First-principles data

Calculations on LiCuNb2Se6 (R3) with PBEsol yield a mixing energy relative to CuNbSe3 and LiNbSe3 in the R-3 structure of 6.466 meV per atom.